## cubic aluminum [Fm-3m, #225], substitutional-interstitial W-N pair (W on the Al site), 108 atoms in the defect-free supercell
RPBE on rescaled r2SCAN geometries results
remark: not checked against measurements; the interaction reaches far, so further shells and periodic images may matter; may not be converged with the k-mesh
E_bind for the most energetically favourable geometry found (positive if bound): 0.097 eV

## cubic nickel monoaluminide [Pm-3m, #221], Mn_Al–C_Ni pair with C off-center, CsCl structure, 108-atom host supercell, relaxed distance 1.90 Å, ideal site distance 2.48 Å, 3 common host neighbors, C with 1 Ni and 3 Al neighbors
r²SCAN results
remark: not checked against measurements; the lone C has another site of nearly the same energy; may include binding to the vacancy beside C
E_b (positive if bound): 0.610 eV

## one cesium atom on an unsupported GaSe monolayer with one selenium vacancy on the upper side
HSE06+rVV10 on r2SCAN+rVV10 geometries results
remark: the same calculation in r2SCAN+rVV10 missed its lab check
−ΔE_ads at the most stable site, relative to the free atom: 2.52 eV
lowest-energy-site energy with respect to an adatom on the pristine monolayer: -1.26 eV

## one rhenium atom on an unsupported InSe monolayer with one selenium vacancy on the upper side
RPBE on r2SCAN+rVV10 geometries results
remark: the same calculation in r2SCAN+rVV10 missed its lab check
−ΔE_ads at the most stable site, relative to the free atom: 4.65 eV
transition-state energy for penetration relative to the free atom: -2.02 eV
lowest-energy-site energy with respect to an adatom on the pristine monolayer: -4.53 eV
energy of the penetration transition state referenced to the adatom on the pristine sheet: -1.89 eV